Calculated properties

With HSE06@PBE, we obtain for rhombohedral B3Ba3CaF3Mg2O9 (R3, #146) a calculated smallest direct gap of 5.744 eV.
With PBE, we obtain for tetragonal ordered Hf0.5Zr0.5O2 (P-4m2, #115) a calculated smallest direct gap of 4.232 eV.